r2SCAN with semicore states predicts that an O atom (bonded to 2 Ga and 1 Zn at 1.84 to 2.14 Å) in InGaZnO4 in a low-density amorphous state at 5.24 g/cm³ (quenched structure 2, no defects) (remark: such values missed their lab check; a learned potential made the glass) has a quadrupole coupling C_Q of ¹⁷O of -5.58 MHz.